First-principles data

r2SCAN run on Pt₆SiGe₂ [P-6, #174] (remark: doubtful: the cell and its end members may not have kept one structure) finished: mixing energy relative to Pt₂Si and Pt₂Ge in the P-62m structure = 4.106 meV atom⁻¹